Computed values

Calculations on interstitial H in a non-crystalline In-Ga-Zn mixed oxide (In:Ga:Zn = 2:1:2 by moles of metal) (161-atom sample no. 3) with HSE06 (relaxed in HSE06) + transition-state theory with r2SCAN prefactors (remark: a learned potential made the glass; the activation energy is too high, to judge by measurements) yield an activation energy of the defect's diffusivity at charge +1, 100 to 400 °C of 0.96 eV and a log10 of the diffusion prefactor in cm²/s (charge +1, 100 to 400 °C) of -2.4.
With hybrid DFT (HSE06), we obtain for wurtzite AlN co-doped with B (8.33% of cation sites) and Lu (8.33% of cation sites) (stress-free, one quasi-random Al40B4Lu4N48 cell, single domain) (remark: not checked against measurements) a C11 of 358 GPa, a C12 of 137 GPa, a C13 of 123 GPa, a C33 of 338 GPa and a C44 of 109 GPa.
With RPBE ΔSCF on r2SCAN+rVV10 geometries, we obtain for an O atom (bonded to C, and to Ta of the surface; O-C 1.20 Å, O-surface Ta 2.27 Å; one of 2 alike) of intact adsorbed Mo(CO)6 on bare cubic TaN(100), distorted (coverage 0.65 per nm²) (remark: not checked against measurements; the thin slab distorts; the surface is metastable, as it has a lower form; the slab is probably too thin, so it may be 0.4 eV off) a shift in oxygen 1s binding energy, referred to the vacuum level by adding the adsorbate-free surface's work function, from that of oxygen bonded to carbon in molybdenum hexacarbonyl vapor of -3.66 eV.
Calculations on the etch step (*NH)SiF3 + H2O(g) → *NH2 + SiF3(OH)(g) (H2O breaking the last Si-N back bond) on (101)-oriented α-cristobalite SiO2 with 4.9 single surface silanol groups per square nanometer (1.63 nm² cell) with HSE06-D3(BJ)//r2SCAN+rVV10 with a CCSD(T) cluster correction (remark: not checked against measurements; a better way to the gas may need less) yield an E_des of the gaseous product of 0.95 eV.
Calculations on the gas-phase reaction Pt(MeCp)Me3 + HF → Pt(MeCp)Me2F + CH4 with ωB97M-V//PBE0-D3(BJ) (remark: not checked against measurements; the barrier from the reactants' complex may be much higher) yield a ΔH^‡ at 298 K for one step, referenced to isolated reactants of 151.4 kJ mol⁻¹, a single-step Gibbs energy of the transition state relative to separated reactants at 298 K and 1 bar of 194 kJ mol⁻¹, a single-step Gibbs energy of the transition state relative to separated reactants at 500 K and 1 bar of 223 kJ mol⁻¹ and a single-step Gibbs energy of the transition state relative to separated reactants at 700 K and 1 bar of 253 kJ mol⁻¹.
Calculations on an ordered monolayer of the alkyne C14H26 (R-C≡CH → RCC* + ½ H2, R = dodecyl) on adsorbate-free Mo(110) surface (4.77 molecules per nm², 1 per cell) with optB88-vdW on rev-vdW-DF2 geometries (remark: this kind of calculation missed its lab check; such changes were mostly too negative; noisy by about 0.05 eV) yield a work function shift relative to the uncoated surface of -0.81 eV.
With scalar-relativistic r2SCAN, we obtain for a pair of neutral Si and Y atoms in vacuum (lowest electronic state found) an E_HOMO at R = 1.8 Å of -3.54 eV, an E_HOMO at R = 2 Å of -3.93 eV and an E_HOMO at R = 2.2 Å of -3.67 eV.
Calculations on the gas-phase dissociative electron attachment e⁻ + SnMe3(CH2SiMe3) → SnMe3⁻ + CH2SiMe3 with r2SCAN-D4//ωB97X-D3(BJ) (remark: not checked against measurements) yield a minimum energy thermochemically required for the reaction at 0 K of 1.22 eV.
Calculations on the gas-phase dissociative ionization e⁻ + TaCl2(OH) → TaCl2 + OH⁺ + 2 e⁻ with B2GP-PLYP-D3(BJ)//ωB97X-D3(BJ) (remark: not checked against measurements; a ground state's spin is unsure) yield a minimum energy thermochemically required for the reaction at 0 K of 18.40 eV.
With r2SCAN-D4//ωB97X-D3(BJ), we obtain for F-atom loss on electron ionization of gaseous TaF4(NCO) (products: TaF3(NCO)⁺ + F + 2 e⁻) (remark: not checked against measurements) a minimum energy thermochemically required for the reaction at 0 K of 13.12 eV.
With HSEsol, we obtain for F on O's site next to N on O's site in monoclinic ZrO2 (P21/c) (in its lowest form at each charge) (remark: not checked against measurements) a relaxation volume (charge state -1, electron reservoir at the VBM) of 6.3 Å³ and a V_rel (q = -1, EF = CBM) of 5.2 Å³.
With DFT (PBEsol), we obtain for diffusion of the N(C)-Vac(C) complex in 4H-SiC (P63mc, No. 186) (path: the lowest for long-range travel within one plane, charge +2) (remark: a rival form or path lies close; the pair may not be bound; not checked against measurements) a ΔVm (> 0 if the migration barrier rises under compression) of 3.4 Å³.
Calculations on the etch step F2(g) → F (on 1 Mg and 1 O) + F (on 1 Mg) (F2 breaking its F-F bond) on clean (100) facet of MgO (1.41 nm² cell) with r2SCAN+rVV10 (remark: not checked against measurements; no saddle was found) yield an energy barrier measured from the path's initial state of 0.00 eV.
Calculations on H3PO4-mediated Si–N bond cleavage in the Si(OH)3-NH2 cluster model of SiN_x in water (4 further explicit waters, etchant at 1 mol/L, associative path) with LC-ωPBE-D3(BJ)/SMD//B3LYP-D4 (remark: this method missed its lab check; ωB97M-V's Si-N barriers are far below those from measured etch rates) yield a largest free energy barrier at 25 °C measured from the reactants or any preceding minimum of 27.4 kJ mol⁻¹ and a log₁₀(k_TST/s⁻¹) per bond (25 °C, [etchant] = 1 M) of 8.0.
Calculations on the gas-phase reaction Sn(OtBu)4 + H2O → Sn(OH)(OtBu)3 + tBuOH with ωB97M-V//PBE0-D3(BJ) (remark: not checked against measurements; the saddle lies below the separated products; the barrier from the reactants' complex may be much higher) yield a ΔH^‡ at 298 K for one step, referenced to isolated reactants of 9.2 kJ mol⁻¹, a single-step Gibbs energy of the transition state relative to separated reactants at 298 K and 1 bar of 56 kJ mol⁻¹, a single-step Gibbs energy of the transition state relative to separated reactants at 500 K and 1 bar of 88 kJ mol⁻¹ and a single-step Gibbs energy of the transition state relative to separated reactants at 700 K and 1 bar of 118 kJ mol⁻¹.
With DFT (r2SCAN), we obtain for an In atom (bonded to 6 O; 2.68 Å from the defect) at interstitial H (charge +1; as a hydroxyl; nearest metals In at 2.6 Å, Ga at 2.6 Å, In at 2.7 Å, Ga at 2.7 Å and Ga at 3.0 Å) in amorphous 2:2:1 indium-gallium-zinc oxide (remark: such values missed their lab check, which had only other elements; a learned potential made the glass; the sign means little, as η is near 1) a QCC C_Q for In-115 of -156 MHz and an asymmetry parameter η of the electric field gradient tensor of 0.93.
With PBE0-D3(BJ)//ωB97X-D3(BJ), we obtain for dissociative ionization of gaseous W(CO)4(NH3) by electron impact to give W(CO)3(NH3) + CO⁺ + 2 e⁻ (remark: not checked against measurements) a minimum energy thermochemically required for the reaction at 0 K of 15.94 eV.
With rev-vdW-DF2, we obtain for H2 adsorbed on the Rh(111) surface precovered with 11.9 × 10^14 O atoms/cm² (1.01 nm² cell) a q_ads (Bader) of 0.09 e, a Δφ on adsorption of -0.31 eV and a highest harmonic wavenumber of the adsorbate of 3019 cm-1.
With DD-PBE0 on HSE06 geometries, we obtain for a F dopant on an O site (FO) in polar orthorhombic HfO2 (Pca21, No. 29) (charge 0, spin 1/2, on the O site with 3 Hf at a mean 2.10 Å, about C1 symmetry, nucleus: O with 4 Hf at 2.12 to 2.21 Å, 2.14 Å from the atom with the most spin) (remark: this charge is never the stable one; the electron may be partly the host's own) an isotropic ¹⁷O hyperfine constant A_iso of -9.37 MHz, a uniaxial hyperfine constant b of the oxygen-17 nucleus (A∥ = a + 2b) of -7.31 MHz, a ¹⁷O quadrupole coupling constant of 0.80 MHz and a N↑ − N↓ in the atom's Voronoi cell of 0.095 electrons.
With PBEsol ΔSCF on r2SCAN geometries, we obtain for a S dopant on an O site (SO) in tetragonal rutile SnO2 (charge 0, atom: O with 3 Sn at 2.03 to 2.10 Å, 2.8 Å from the defect) (remark: such values missed their lab check) an EB(O 1s) − EB(O 1s, perfect crystal) of -0.21 eV.
Calculations on a Cl atom (bonded to Al and 2 Ru of the surface) of reacted BCl3 (split into BCl2 (on Ru) and Cl (on Al and Ru)) on pristine RuAl (110) facet (coverage 1.00 per nm²) with r2SCAN on r2SCAN+rVV10 geometries (remark: other products may be lower) yield a ground-state q_Bader(Cl) of -0.62 e, a Q_Bader of Cl (final state, incl. core-hole charge) of -0.11 e and a Bader electron gain ΔN of the adsorbate in response to core ionization (overestimates the transferred charge) of 0.56.
With ωB97M-V//ωB97X-D3(BJ), we obtain for SiH(NH2)⁺ formation from gaseous SiH2(NH2)⁺ by neutral loss of H (remark: not checked against measurements) a dissociation energy at 0 K of 3.95 eV.
Calculations on the second transition state in the aqueous cleavage of the Si-N bond of SiH(OH)2-NHSiH3 (a cluster model of silicon nitride) by acid hydrolysis with H3O⁺ (3 further explicit waters, etchant at 1 mol/L, associative path; at this point: Si-N breaks and H transfer) with B3LYP-D4/C-PCM yield a distance between the central Si and the leaving N of 2.665 Å and an absolute value of the imaginary frequency of 272 cm-1.
With RPBE//r2SCAN+rVV10, we obtain for the reaction OH(surface) + HCl(g) → Cl(surface) + H2O(g) on hydroxylated bixbyite Y2O3 (111) slab, 3.1 bridging OH per nm², 3.1 OH per nm² replaced by Cl (1.94 nm² cell) (remark: not checked against measurements) a coverage-averaged reaction energy, 0 → this coverage of -0.59 eV and an interval-averaged reaction energy (coverage from 2.1/nm² to the current coverage) of -0.23 eV.